hydroxylated monoclinic ZrO2 (-111) facet with 4.5 μ-OH groups per nm², surface Zr atom (bonded to 6 O, and to N of the adsorbate; 1.5 Å below the adsorbate-free surface's top heavy atom) beside intact adsorbed SiH(NMe2)3, 0.75 nm⁻² coverage; PBEsol ΔSCF on r2SCAN+rVV10 geometries (remark: its lab check passed, but had no case like this; its calibration, in a metal, may not carry over; a bond of the surface opens; less sure for a transition metal in a compound); Zr 3d5/2 core-level binding energy (CLBE, from the surface's pre-adsorption vacuum level, aligned to one measured peak): 185.61 eV
MIM structure with a monoclinic HfO2(010) dielectric and TiN(001) electrodes, added Al atom (bonded to 5 O at 1.77 to 2.02 Å; 3.3 Å into the monoclinic HfO2(010) from the electrode's outer plane) at Al on Hf's site (3.3 Å into the monoclinic HfO2(010) from the electrode's outer plane) in a stack; r2SCAN ΔSCF (remark: atoms' shifts narrowly missed their lab check; one small model of the interface; the stack has a lower, rebuilt form; the oxide's binding energies are probably too high); Al 2p XPS peak position in binding energy (E_F = 0, calibrated to one measured peak): 75.27 eV
niobium silicide (NbSi2) [P6222], Al in solid solution, element-rich limits at μ_i = μ_i(pure element) or where a vacancy formation energy reaches zero, other compounds neglected; r2SCAN meta-GGA (remark: this method missed its lab check); activation energy for Si-vacancy-mediated diffusion at equilibrium under Nb-rich conditions, referenced to the most stable site: 2.49 eV; equilibrium E_a for Si-vacancy-assisted diffusion from the ground-state site, Si-rich: 3.29 eV
wurtzite GaN with Sr on 25% of the cation sites and Ti on 25% of the cation sites, stress-free, one quasi-random Ga24Sr12Ti12N48 cell, single domain; HSE06 hybrid DFT (remark: not checked against measurements); piezoelectric stress coefficient e33: 1.08 C/m²; piezoelectric stress coefficient e31: -0.30 C/m²; piezoelectric stress coefficient e15: -0.23 C/m²; effective piezoelectric stress coefficient e31,f of a clamped film: -0.82 C/m²
bare wurtzite ZnO(10-10), ordered monolayer of the amine C18H39N (R-NH2 → RNH2*, R = octadecyl); BEEF-vdW on rev-vdW-DF2 geometries (remark: this kind of calculation missed its lab check); packing density with the lowest energy per molecule among 2.98, 3.98 and 4.47: 2.98 molecules/nm²
dissociation of adsorbed HCHO into adsorbed CH2 and O on Cl-precovered Ru(0001) (5.9 Cl atoms per nm²), 1.02 nm² of surface per periodic cell; RPBE//rev-vdW-DF2 (remark: any barrier to entering the layer is left out); E_TS − E(gas-phase reactant): 1.09 eV
Ge replacing Cu at the Σ5 [001](310) symmetrical tilt boundary of fcc Cu, 40-site bicrystal (narrowest width 3.6 Å, GBs 12 Å apart) with one Ge per 0.20 nm² of GB, stretched normal to the GB plane at 0 K with the lateral cell vectors frozen, strain defined with respect to the clean GB cell's length; r2SCAN meta-GGA (remark: not fully relaxed); max. cavity radius r_max (to nearest nucleus, ε = 21%): 2.8 Å; maximum transverse slip between neighbouring atoms at 21% strain: 2.2 Å
monoclinic HfO2, Sn–H defect pair (Sn_Hf–H_i), spin magnetic moments of 1 and 0 μB in charge states 0 and -1, respectively, metastable in charge state -1; DD-r2SCAN (remark: one charge is never the lowest (negative U); the host also self-traps holes; such values missed their lab check); emission linewidth at 0 K for hole capture by the -1 charge state: 0.60 eV